First-principles data

Fe at an interstitial site in In4AsP3 (space group P-43m) (an ordered alloy) was studied in r2SCAN+rVV10, where its distance from the Fe atom to its nearest neighbour, P (charge +2) equals 2.42 Å and its distance from the Fe atom to its nearest neighbour, P (charge +1) equals 2.44 Å.
Within r2SCAN+rVV10, the reaction W-O + HCl → W-Cl + H-O of one molecule with one W-O bond in WO3 in the amorphous state (at one 1.93 Å bond picked as typical, with the attacked W bonded to 6 O, and the leaving O to 2 W at an angle of 109° to the bond) (remark: a learned potential made the glass; its cells are open ones, with large voids) is found to have a computed gap of the cell at Γ (before the molecule comes) of 2.77 eV and a computed gap of the cell at Γ (with the molecule beside it, before it reacts) of 2.38 eV.
Within ωB97M-V/SMD//B3LYP-D4, the aqueous cleavage of the Ga-P bond of Ga(OH)2(H2O)-PH2 (a cluster model of GaP) by HF (3 further explicit waters, etchant at 1 mol/L, an alternative to the lowest path found, a path on which the metal first binds the new group) (remark: this method missed its lab check; the metal has fewer neighbors than in many solids, so may react far more easily than its film; the metal may hold too few waters; ωB97M-V's barriers on metals are below measured ones) is found to have a Gibbs energy barrier at 25 °C (largest rise from the reactants or any minimum reached first) of 75.8 kJ/mol.
An ordered monolayer of the carboxylic acid C8H8O2 (R-COOH → RCOO* + H*, R = benzyl, H* on a surface anion) on clean monoclinic HfO2(001) (2.53 molecules per nm², 2 per cell) was studied in optB88-vdW on rev-vdW-DF2 geometries (remark: not checked against measurements; the surface may rebuild to a lower form; includes a rearrangement of the surface), where its reaction energy per molecule (from the uncoated surface and the gas, negative if favourable) equals -3.28 eV.
Within rev-vdW-DF2//r2SCAN+rVV10, initially clean Cu(111) after adsorption of 18.2 Br atoms per nm² (0.66 nm² cell) (remark: a lower structure may exist; a rebuilt layer, which a real surface needn't reach; r2SCAN+rVV10 missed its lab check on level shifts) is found to have a work function of 5.79 eV and a change in work function from the unmodified surface of 0.73 eV.
Within r²SCAN, diffusion of the pair of substitutional As and a vacancy on Si sites along the coincidence interface of tetragonal MoSi2(110) with Ta-terminated WC-type TaN(0001) (matched at 4:9 surface cells, rotated by 0.1°, TaN strained by 2.8% and 2.5%) (remark: this method missed its lab check; an idealized interface) is found to have a segregation energy from the same defect in bulk MoSi2 (negative if bound) of -1.39 eV.
Within G0W0@ωB97X-D3(BJ)//ωB97X-D3(BJ), gaseous Hf(NEt2)3 (name: tris(diethylamido)hafnium) (remark: not checked against measurements) is found to have a binding energy of occupied level 13 (counted from the highest, with levels of like energy grouped) of 15.1 eV, a binding energy of occupied level 14 (counted from the highest, with levels of like energy grouped) of 15.6 eV, a binding energy of occupied level 15 (counted from the highest, with levels of like energy grouped) of 15.9 eV, a binding energy of occupied level 16 (counted from the highest, with levels of like energy grouped) of 16.1 eV, a binding energy of occupied level 17 (counted from the highest, with levels of like energy grouped) of 18.4 eV and a binding energy of occupied level 18 (counted from the highest, with levels of like energy grouped) of 18.7 eV.
The reaction H(surface) + HCl(g) → Cl(surface) + H2(g) on Ge(111), with one H on each top Ge atom, after replacing 4.8 H per nm² by Cl (1.25 nm² cell) was studied in rev-vdW-DF2//r2SCAN+rVV10 (remark: r2SCAN+rVV10 missed its lab check on metals), where its mean reaction energy (from zero up to this coverage) equals -0.69 eV and its mean reaction energy (from 2.4 per nm² up to this coverage) equals -0.63 eV.
Within HSE06 on r2SCAN geometries, an O atom (bonded to 1 Ga and 2 Zn; 2.86 Å from the defect) at interstitial H (charge -1; as H on metal; nearest metals Ga at 1.6 Å, Zn at 2.9 Å, Zn at 3.1 Å, Ga at 3.2 Å and Zn at 3.4 Å) in amorphous GaZnO_x (Ga/Zn = 1/2) (remark: such values missed their lab check; a learned potential made the glass; usually not the lowest form at this charge) is found to have a quadrupole coupling C_Q of ¹⁷O of 4.53 MHz.
Within harmonic transition-state theory on optB88-vdW//rev-vdW-DF2, the reaction Ti(N(CH3)2)2Cl2* + Si* → Ti(N(CH3)2)2Cl* + SiCl* on Si-terminated C49-TiSi2(021) (axes a < c < b) (remark: the same calculation in rev-vdW-DF2 missed its lab check on barriers) is found to have a log10 of the forward rate constant in s⁻¹ (200 °C, per site at unit coverages) of 5.8, a log10 of the forward rate constant in s⁻¹ (300 °C, per site at unit coverages) of 6.9, a log10 of the forward rate constant in s⁻¹ (400 °C, per site at unit coverages) of 7.6 and a log10 of the backward rate constant in s⁻¹ (300 °C, per site at unit coverages) of 5.7.
An O atom (of a hydroxyl; neighbours Ga at 1.88 Å (which has 4 O), In at 2.15 Å (6 O); H at 0.988 Å; 0.99 Å from the defect) at interstitial H (charge +1; as a hydroxyl; nearest metals Ga at 2.4 Å, In at 2.5 Å, Ga at 2.5 Å, Ga at 2.8 Å and Ga at 3.0 Å) in non-crystalline In–Ga–Zn oxide with [In]:[Ga]:[Zn] = 2:3:1 (1 eV broadening, energy scale calibrated to ZnO's measured peak) was studied in LAK with a full core hole on r2SCAN geometries (remark: not checked against measurements; a learned potential made the glass; includes a lasting rearrangement of the glass), where its peak cross-section of the O K-edge absorption (the only peak) equals 1.26 Mb.
An ordered monolayer of the carboxylic acid C12H24O2 (R-COOH → RCOO* + ½ H2, R = undecyl) on bare Au(111) was studied in r2SCAN+rVV10 on rev-vdW-DF2 geometries (remark: not checked against measurements; without the herringbone reconstruction; a small difference, which magnifies errors), where its reaction energy per added molecule (on going from 3.92 to 4.58 per nm², negative if favourable) equals -0.6 eV and its reaction energy per added molecule (on going from 4.58 to 5.49 per nm², negative if favourable) equals -1.4 eV.